First-principles data

A Zn atom (bonded to 4 O; 2.38 Å from the defect) at interstitial H (charge -1; as a hydroxyl; nearest metals Ga at 2.3 Å, Zn at 2.4 Å, Zn at 2.5 Å, Zn at 2.5 Å and In at 3.1 Å) in non-crystalline In–Ga–Zn oxide with [In]:[Ga]:[Zn] = 1:1:2 was studied in LAK on r2SCAN geometries (remark: such values missed their lab check; a learned potential made the glass; it may ionize in a larger cell; metals trap two of the electrons, and in HSE06 such forms are almost never as stable as charge +1), where its C_Q(⁶⁷Zn) equals -18.7 MHz.
The reaction In(CH3)2* → InCH3* + CH3* (decomposition of an adsorbed fragment; the group's CH3 moves to a surface Ge atom that is bonded to its site, and its In atom bonds to a surface Ge atom that is two bonds from its site) at neighbouring atoms of two dimers in one row (Ge-In(CH3)2 and Ge-CH3) on Ge(001) 2×1 surface without co-adsorbates (2.56 nm² supercell) was studied in r2SCAN+rVV10 (remark: the surface rearranged as it relaxed), where its ZPE correction to Ea equals -0.02 eV and its ΔZPE of reaction equals 0.03 eV.
P on Al's site in wurtzite AlN (P63mc) (charge -3, spin 1/2, about C1 symmetry, nucleus: P with 1 N at 1.81 Å and 3 Al at 2.43 to 2.55 Å, part of the defect and with the most spin) was studied in HSE (remark: this charge is never the stable one; the isotropic part lacks core polarization), where its smallest-magnitude principal value of the ³¹P hyperfine tensor equals 175 MHz, its ³¹P A-tensor principal component of second-largest magnitude equals 184 MHz and its largest-magnitude principal value of the ³¹P hyperfine tensor equals 828 MHz.
Al-doped m-ZrO2 (P21/c), 18.8 cat% Al, with 4.69% compensating O vacancies (σ = 0, single SQS configuration, Zr26Al6O61) was studied in r2SCAN+rVV10 (remark: not checked against measurements), where its average high-frequency dielectric constant ε∞ equals 4.55.
Within LAK on r2SCAN geometries, an In atom (neighbours O at 2.04, 2.08, 2.09, 2.13 and 2.16 Å; nearest metal Ga at 2.89 Å; 4.88 Å from the defect) at an O vacancy (charge +1; the missing O was bonded to 1 In, 1 Ga and 1 Zn; nearest metals Ga at 1.7 Å, In at 2.0 Å, Zn at 2.5 Å, Ga at 3.2 Å and Ga at 3.5 Å) in non-crystalline In–Ga–Zn oxide with [In]:[Ga]:[Zn] = 1:4:1 (remark: not checked against measurements; a learned potential made the glass; the isotropic part lacks core polarization; this form is never the stable one in HSE06) is found to have a ¹¹⁵In hyperfine tensor average (Axx + Ayy + Azz)/3 of 44.8 MHz, a ¹¹⁵In hyperfine coupling tensor principal component (smallest in magnitude) of 42.5 MHz, a principal hyperfine parameter Aii of ¹¹⁵In (second largest in magnitude) of 43.1 MHz and a principal ¹¹⁵In hyperfine coupling constant of greatest magnitude of 48.7 MHz.
Within optB88-vdW//rev-vdW-DF2, HfF adsorbed on the Hf/N termination of HfN(100) (remark: the same calculation in rev-vdW-DF2 missed its lab check; the program warned about an electronic state) is found to have a formation energy w.r.t. Hf(s) + HF(g) + H2(g) of -0.93 eV.
polar orthorhombic Hf0.5Zr0.5O2 (space group Pca2_1) with 6.25% of the cations replaced by Ta and 3.12% of the anions replaced by N (stress-free, one Hf15Zr15Ta2O62N2 SQS, monodomain, 1 = long axis, 3 = polarization direction with fluorite as the nonpolar reference) was studied in r²SCAN (remark: not checked against measurements), where its piezoelectric strain constant d33 equals -1.3 pm/V, its piezoelectric strain constant d31 equals -4.5 pm/V, its piezoelectric strain constant d32 equals -2.2 pm/V, its piezoelectric strain constant d15 equals -4.4 pm/V, its piezoelectric strain constant d24 equals 7.8 pm/V and its d33,f (clamped film, along c) equals -3.25 pm/V.
An O atom (bonded to 4 In; 2.92 Å from the defect) at an O vacancy holding two H (charge 0; as two H on metals; the missing O was bonded to 1 In and 2 Ga; nearest metals Ga at 1.8 Å, In at 2.2 Å, Ga at 2.5 Å, Ga at 2.9 Å and Ga at 3.5 Å) in amorphous In-Ga oxide (In:Ga = 3:1) was studied in HSE06 on r2SCAN geometries (remark: such values missed their lab check; a learned potential made the glass; the sign means little, as η is near 1), where its nuclear quadrupole coupling constant C_Q of ¹⁷O equals 2.88 MHz.